First-principles data

## Fe2Co2Al (R-3m), (0001) surface, 12.3 Å film
PBEsol results
electronic density of states near the Fermi level (within about 0.2 eV): 0.561 states/eV per atom
spin polarisation of the electronic states near the Fermi level: -21.05 %
largest local spin magnetic moment μ_spin: 2.763 Bohr magnetons

## orthorhombic Ca₂Ni (Cmcm, No. 63), (0 0 1) surface, 6.0 Å thick
HSE06 results
electronic density of states near the Fermi level (within about 0.2 eV): 0.484 states/eV per atom

## La2Fe2P2N (C2/m), (110) surface, 6.9 Å film
AM05 results
electronic density of states near the Fermi level (within about 0.2 eV): 0.721 states/eV per atom

## InBi2Se4 (R-3m), sheet, 2 layers
v2-sregTM results
electronic density of states near the Fermi level (within about 0.2 eV): 0.642 states/eV per atom

## orthorhombic Zr₅In (Cmmm, No. 65), (0 1 0) surface, 6.8 Å thick
LDA results
electronic density of states near the Fermi level (within about 0.2 eV): 1.845 states/eV per atom

## tetragonal TiNb₂Ga₄ (I4/mmm, No. 139), (1 0 1) surface, 12.6 Å thick
PBEsol results
electronic density of states near the Fermi level (within about 0.2 eV): 0.559 states/eV per atom

## monoclinic La₅Pt₂ (C2/c, No. 15), (0 0 1) surface, 10.8 Å thick
PBEsol results
electronic density of states near the Fermi level (within about 0.2 eV): 1.286 states/eV per atom

## tetragonal FePt₂ (I4/mmm, No. 139), (1 1 0) surface, 9.6 Å thick
rVV10 results
electronic density of states near the Fermi level (within about 0.2 eV): 0.901 states/eV per atom
spin polarisation of the electronic states near the Fermi level: -29.11 %
largest local spin magnetic moment μ_spin: 3.061 Bohr magnetons

## rhombohedral Y₄Rh₂Au (R3̄m, No. 166), (101̄1) surface, 8.2 Å thick
optB88-vdW results
electronic density of states near the Fermi level (within about 0.2 eV): 0.850 states/eV per atom

## hexagonal CoIn₆Bi₂ (P6̄2m, No. 189), (101̄0) surface, 13.8 Å thick
r2SCAN results
electronic density of states near the Fermi level (within about 0.2 eV): 0.493 states/eV per atom

## orthorhombic Zr₃SiN (Cmcm, No. 63), (1 0 0) surface, 3.4 Å thick
LDA results
electronic density of states near the Fermi level (within about 0.2 eV): 0.918 states/eV per atom

## GdSi (gadolinium monosilicide), (010) film, roughly 8 angstroms thick
PBEsol results
electronic density of states near the Fermi level (within about 0.2 eV): 0.962 states/eV per atom
spin polarisation of the electronic states near the Fermi level: -35.55 %
largest local spin magnetic moment μ_spin: 7.164 Bohr magnetons

## monoclinic Pt₅Cu₇ (C2/m, No. 12), (0 1 0) surface, 12.1 Å thick
r²SCAN+SOC results
electronic density of states near the Fermi level (within about 0.2 eV): 0.617 states/eV per atom

## ScIrO4 (P21/c), (001) surface, 10.6 Å film
MS-PBEl results
electronic density of states near the Fermi level (within about 0.2 eV): 0.578 states/eV per atom

## cubic Cs₂TlMnCl₆ (Fm3̄m, No. 225)
PBEsol results
electronic density of states near the Fermi level (within about 0.2 eV): 0.226 states/eV per atom
spin polarisation of the electronic states near the Fermi level: 100 %
Hill-averaged shear modulus GH: 9.23 GPa
Young's modulus (Voigt–Reuss–Hill average): 24.58 GPa
elastic stiffness c11: 43.67 GPa
elastic stiffness c12: 14.53 GPa

## In3SnBi (C2/m), (110) surface, 8.3 Å film
HSE06 results
electronic density of states near the Fermi level (within about 0.2 eV): 0.308 states/eV per atom

## trigonal Ni₂AgCuAl₆ (P3m1, No. 156), (112̄0) surface, 8.2 Å thick
vdW-DF-cx results
electronic density of states near the Fermi level (within about 0.2 eV): 0.332 states/eV per atom

## monoclinic Ba₄Sr₃Ca₂ (C2/m, No. 12), (0 1 0) surface, 13.3 Å thick
vdW-DF3-opt2 results
electronic density of states near the Fermi level (within about 0.2 eV): 1.467 states/eV per atom

## TiPt₈, (100) film, around 8 angstroms thick, outermost platinum swapped out for palladium
r2SCAN results
electronic density of states near the Fermi level (within about 0.2 eV): 0.987 states/eV per atom

## trigonal Pd₂TeSe₆ (P3̄1m, No. 162)
PBEsol results
electronic density of states near the Fermi level (within about 0.2 eV): 0.458 states/eV per atom

## tetragonal Ta₂W (I4/mmm, No. 139), (0 0 1) surface, 19.5 Å thick
r²SCAN+SOC results
electronic density of states near the Fermi level (within about 0.2 eV): 0.782 states/eV per atom

## tetragonal ScZr₃Cu₄ (P4/mmm, No. 123), (1 1 0) surface, 11.3 Å thick
HSE06 results
electronic density of states near the Fermi level (within about 0.2 eV): 0.771 states/eV per atom

## cubic ScCoPtGa (F4̄3m, No. 216), (1 1 0) surface, 4.3 Å thick
PBEsol results
electronic density of states near the Fermi level (within about 0.2 eV): 0.576 states/eV per atom
largest local spin magnetic moment μ_spin: 0.000 Bohr magnetons

## trigonal HgBi₂ (P3̄m1, No. 164), (101̄0) surface, 11.7 Å thick
r2SCAN results
electronic density of states near the Fermi level (within about 0.2 eV): 0.489 states/eV per atom

## hexagonal RuCo₃ (P6̄m2, No. 187), (112̄0) surface, 7.7 Å thick
HSE06 results
electronic density of states near the Fermi level (within about 0.2 eV): 0.338 states/eV per atom
spin polarisation of the electronic states near the Fermi level: -25.91 %
largest local spin magnetic moment μ_spin: 2.143 Bohr magnetons

## Au2Sn3 (P63/mmc), (0001) surface, 19.7 Å film
PBEsol results
remark: doubtful
electronic density of states near the Fermi level (within about 0.2 eV): 0.431 states/eV per atom

## tetragonal Mg₅La₂Y (I4/mmm, No. 139), (1 1 0) surface, 12.9 Å thick
r²SCAN+SOC results
electronic density of states near the Fermi level (within about 0.2 eV): 0.945 states/eV per atom

## YSc2ZrSb2 (I4mm)
SCAN+rVV10 results
electronic density of states near the Fermi level (within about 0.2 eV): 0.971 states/eV per atom

## tetragonal Hf₂RuRh (P4/mmm, No. 123), (1 1 0) surface, 9.1 Å thick
vdW-DF3-opt2 results
electronic density of states near the Fermi level (within about 0.2 eV): 0.483 states/eV per atom

## half-Heusler YbPdBi, (1 1 0) surface, 7.0 Å thick
BLYP results
electronic density of states near the Fermi level (within about 0.2 eV): 0.808 states/eV per atom

## BaIr2BAs (I4mm)
r²SCAN+SOC results
electronic density of states near the Fermi level (within about 0.2 eV): 0.282 states/eV per atom

## Ca₂MgIn₆, (10-10) film, around 11 Å in thickness, indices relative to the ordered structure's axes, outermost In exchanged for Tl
PBEsol results
electronic density of states near the Fermi level (within about 0.2 eV): 0.422 states/eV per atom